DFT results

rev-vdW-DF2 predicts that RuH(PF3) adsorbed on Ru(0001) (remark: a bond is so stretched that an adsorbate may be little more than its pieces; a ligand is bound by another atom than usual) has a minimum Ru(ads)-Ru(surf) bond distance of 2.37 angstrom, a shortest P–Ru bond length between adsorbate and surface of 2.17 angstrom, a shortest H–Ru bond length between adsorbate and surface of 1.84 angstrom, a largest F-P bond length inside the adsorbate of 1.66 angstrom and an adsorbate Ru–H bond length of 1.72 angstrom.